γ-silicon nitride (space group Fd-3m, #227), neutral missing N atom, 28-atom cell, Si-rich; revPBE (remark: doubtful: it includes the strain energy of another functional's geometry); E_form 3.2 eV